Computed values

ZrPtNi4 (F-43m), neutral Ni vacancy, 24-atom cell by DFT (r2SCAN) => average DOS within approximately ±0.4 eV of the Fermi level 0.873 states/eV per atom, spin polarisation in the vicinity of the Fermi level -36.47 %, net spin magnetic moment per cell 5.325 μ_B, maximum local spin moment 0.478 μ_B
Br6CoCs2Sc(10-10) slab (P-3m1, trigonal), 6.6 Å slab by hybrid DFT (HSE06) => maximum local spin moment 1.951 μ_B
BeCd2Zn5Te8 (R3m), neutral Te vacancy (site 6 of 8), 48-atom cell, from the pure elements by r2SCAN+rVV10 => defect formation energy 3.60 eV
Ag3F7Mn, (010)-oriented film, approximately 11 Å thick, indexed in the unit cell of the ordered structure by vdW-DF2 => E_vac − E_VBM 6.37 eV
Na2PdCl6 (R-3), sheet, 2 layers by DFT (PBEsol) => E_vac − E_VBM 7.73 eV
Be17Ta2 (R-3m, rhombohedral), neutral beryllium vacancy (V_Be) (10-fold site), supercell of 38 atoms by rev-vdW-DF2 => average DOS within approximately ±0.4 eV of the Fermi level 0.194 states/eV per atom
As4In7N2P (Imm2, orthorhombic), neutral phosphorus on the indium site (P_In) (site 5 of 7), supercell size: 28 atoms, reference: pure elements by BLYP (remark: doubtful: it includes the strain energy of another functional's geometry) => defect formation energy 0.21 eV
Mn4Al4SiGe3 (I4mm) by DFT (PBEsol) => calculated density 5.597 g/cm3, average nearest-neighbor distance 2.468 Å, lattice constant a 5.427 Å, c lattice constant 11.56 Å, average distance from Ge to its 9 nearest neighbors 2.591 Å, average distance from Si to its 9 nearest neighbors 2.568 Å
AlGa2N2P (P63mc, hexagonal) by PET-MAD-S 1.6 (machine-learned potential) => Hill shear modulus 74.08 GPa, isotropic Young's modulus in the Voigt–Reuss–Hill (VRH) scheme 189.4 GPa, elastic stiffness coefficient c11 228.2 GPa, elastic stiffness coefficient c12 89.04 GPa, elastic stiffness coefficient c13 87.94 GPa, elastic stiffness coefficient c33 305.1 GPa
SiN2 (Pa-3), V substituting for Si, 1 in 16 by MACE-MPA-0 (machine-learned potential) => substitution energy 1.06 eV
CaGe2PtSi (I4mm, tetragonal) by HISS => average DOS within approximately ±0.4 eV of the Fermi level 0.243 states/eV per atom
Cu2RuTa(100) slab (I4/mmm, tetragonal), 9.1 Å slab by DFT (r2SCAN) => γ_surf 2.62 J m⁻²